* monoclinic Cd2MgSTe2 (space group Cm, no. 8): DFT-PBEsol lowest zone-center optical phonon frequency (negative if imaginary) 39.45 cm⁻¹
* trigonal Rb2KCl3 (space group P-3m1, no. 164), lattice parameters set to Rb2KBr3 values: DFT-HSE06 mean nearest-neighbour (NN) spacing 3.423 Å, average nearest-neighbor distance at the 6-coordinate Cl site 3.438 Å
* Sn2Cd2ZnTe5 (space group R3m): DFT-HSE06 mass per unit volume 5.106 g/cm^3, mean nearest-neighbour (NN) spacing 2.849 Å, lattice parameter along the a axis 4.522 Å, c 64.22 Å, average nearest-neighbor distance at the 4-coordinate Sn site 3.148 Å
* monoclinic CaMgTl2I6 (space group Pm, no. 6): DFT (LDA) effective mass of electrons 0.51 mₑ
* Ca2LaFeO6 (space group Fm-3m): DFT-r2SCAN (remark: not the ground state; without LO-TO splitting) highest-frequency Γ mode without LO–TO splitting 791 cm⁻¹
* monoclinic PbZn3Se2Te2 (space group Pm, no. 6): DFT-PBEsol lowest zone-center optical phonon frequency (negative if imaginary) 31.07 cm⁻¹
* triclinic PdS2Cl6 (space group P-1, no. 2): HSE06+D3 lattice parameter along the a axis 4.536 Å, unit-cell parameter b 6.753 Å, c 8.230 Å, mass per unit volume 2.637 g/cm^3, mean nearest-neighbour (NN) spacing 2.096 Å, minimum first-shell coordination distance d_min of Cl 1.993 Å
* hexagonal N (space group P63/mmc, no. 194), at 1.5 gigapascals: HSE06+D3 lowest zone-center optical phonon frequency (negative if imaginary) -55.43 cm⁻¹